DFT results

rev-vdW-DF2//r²SCAN+rVV10 predicts that the etch step (*Si)2(*SiCl)SiCl + NH3(g) → (*Si)2(*SiCl)Si(NH2) + HCl(g) (NH3 replacing Cl) on (2×1) Si(100) with one chlorine atom chemisorbed on each atom of the surface dimers (in-plane cell area of 1.18 nm²) (remark: not checked against measurements) has an E_ads of the reactant (negative if bound) of -0.15 eV, a reaction energy from separated reactants to separated products of 0.39 eV, a ΔE_rxn from isolated reactants to adsorbed products (before desorption) of 0.21 eV and an energy required to desorb the volatile reaction product of 0.18 eV. HSE06-D3(BJ)//r²SCAN+rVV10 with a ωB97M-V cluster correction gives the reaction AsH3(g) → AsH2* + H* (dissociative adsorption; AsH2 goes to the Si atom and H to the Ge atom) at two bonded surface atoms (bare Si and bare Ge) on otherwise H-passivated Si(110) surface (surface supercell of 1.25 nm²) (remark: not checked against measurements) a reactant adsorption energy (negative if bound) of -0.87 eV and an E_rxn (product vs. separated reactants) of -2.22 eV. ωB97M-V//r²SCAN+rVV10 predicts that the etch step (*NH)2(*O)SiF + CH3F(g) → (*NH)(*O)SiF2 + *NH(CH3) (CH3F breaking the Si-N back bond; NH in place of two of the site's O neighbours) on OH-covered SiO2 (101) surface (α-cristobalite model) with 4.9 (Si-O)3Si-OH groups per nm² (cell area 1.63 nm²) (remark: not checked against measurements) has a reactant adsorption energy before reaction (negative means binding) of -0.48 eV, a product energy with respect to the separated reactants of 0.10 eV and a lowest reaction energy found among the sites, separated reactants to product of -0.52 eV. r²SCAN+rVV10 predicts that the etch step (*Ge)2(*GeH)GeH + HCl(g) → (*Ge)2(*GeH)GeCl + H2(g) (HCl replacing H) on (2×1) Ge(100) with one hydrogen atom chemisorbed on each atom of the surface dimers (in-plane cell area of 1.28 nm²) (remark: not checked against measurements) has an E_ads of the reactant (negative if bound) of -0.20 eV, a reaction energy from separated reactants to separated products of -0.70 eV, a ΔE_rxn from isolated reactants to adsorbed products (before desorption) of -0.74 eV and an energy required to desorb the volatile reaction product of 0.04 eV.